Simulation summary

formula  system  functional  remark  quadrupole coupling C_Q of ¹¹⁵In [MHz]
non-crystalline In₂O₃  In atom (bonded to 5 O at 2.04 to 2.22 Å) (the lower in coupling of 2 such), quenched sample no. 1, free of defects  HSE06 on r²SCAN geometries  such values missed their lab check, which had only other elements; a learned potential made the glass; the sign means little, as η is near 1  -230
amorphous In-Ga-Zn oxide (In:Ga:Zn = 5:1:3)  In atom (bonded to 6 O; 3.95 Å from the defect) at an O vacancy (charge 0; the missing O was bonded to 1 Ga and 2 Zn; nearest metals Ga at 1.6 Å, Zn at 1.7 Å, Zn at 1.8 Å, In at 3.0 Å and Ga at 3.4 Å)  LAK on r²SCAN geometries  such values missed their lab check, which had only other elements; a learned potential made the glass  -130